DFT results

formula & symmetry & system & theory & result \\
\hline
Mg$_{2}$La$_{3}$In & No. 65 & - & HSE06 & DOS near E$_{F}$ (about ±0.2 eV) 0.838 states/eV per atom \\
TiAu$_{4}$ & No. 87 & - & r2SCAN+rVV10 & DOS near E$_{F}$ (about ±0.4 eV) 0.707 states/eV per atom \\
SrYSi & I4/mmm & - & r2SCAN+SOC & cell volume per atom 30.1 Å3/atom \\
VAu$_{4}$ & No. 139 & -1.5% (001) biaxial strain & HSE06 & theoretical band-gap energy 0.00 eV \\